{"compound": "Mo2S2SeTe", "space_group": "P3m1", "method": "rev-vdW-DF2", "ΔHf [eV per atom]": -0.7}
{"compound": "D03 Fe₃Ga", "method": "DFT-PBEsol", "ΔHf [eV per atom]": -0.1}
{"compound": "ordered W₀.₂₅Mo₀.₇₅Se₂", "space_group": "P6̄m2, No. 187", "method": "MS2", "remark": "doubtful: it includes the strain energy of another functional's geometry", "ΔHf [eV per atom]": -0.6}
{"compound": "Cs2Rb2NI", "space_group": "Pm", "method": "DFT-PBEsol", "ΔHf [eV per atom]": -0.2}
{"compound": "CsCl-type CaHg", "measured": "formation enthalpy -114 kJ/mol (298 K, Knudsen effusion mass spectrometry)", "method": "PET-OMAD-S (machine-learned potential)", "ΔHf [eV per atom]": -0.6}
{"compound": "Fe₂CoPt₂Ni₃", "space_group": "Pmm2, No. 25", "method": "PET-OMat-S (machine-learned potential)", "ΔHf [eV per atom]": -0.1}
{"compound": "LaLuO₃", "space_group": "P3̄m1, No. 164", "method": "DFT-PBEsol", "ΔHf [eV per atom]": -3.6}
{"compound": "TaAsI", "space_group": "P6̄m2, No. 187", "method": "DFT-r2SCAN", "remark": "doubtful: it includes the strain energy of another functional's geometry", "ΔHf [eV per atom]": -0.1}